{"compound": "tetragonal KLaTe₂", "space_group": "I4₁/amd", "method": "r2SCAN+rVV10", "magnetic moment [μB/atom]": 0.0}
{"compound": "tetragonal Fe₂PdCu", "space_group": "I4/mmm", "method": "r²SCAN", "highest magnetic moment on any atom [μB]": 3.11, "J_s [T]": 1.45, "Fermi-level spin polarization magnitude [%]": 57}